With r2SCAN with semicore states, we obtain for an O atom (bonded to 2 In, 1 Ga and 1 Zn at 1.85 to 2.52 Å) in amorphous InGaZnO4 (cooled at 3 K/ps) (defect-free, quenched sample 8) (remark: such values missed their lab check; a learned potential made the glass) a ¹⁷O NMR quadrupolar coupling parameter C_Q of 3.21 MHz.
With HSE06 on r2SCAN geometries, we obtain for an O atom (bonded to 3 In; 3.48 Å from the defect) at interstitial H (charge +1; as a hydroxyl; nearest metals In at 2.6 Å, In at 2.6 Å, In at 2.8 Å, In at 2.8 Å and In at 3.5 Å) in amorphous In2O3 (remark: such values missed their lab check; a learned potential made the glass) a ¹⁷O NMR quadrupolar coupling parameter C_Q of 5.21 MHz.